Calculated properties

## IrBiS₃ [R3̄, no. 148]
r²SCAN+rVV10 results
formation energy: -0.39 eV per atom

## SnMnLi₃P₃ [Pmmn, no. 59]
DFT-r2SCAN results
formation energy: -0.54 eV per atom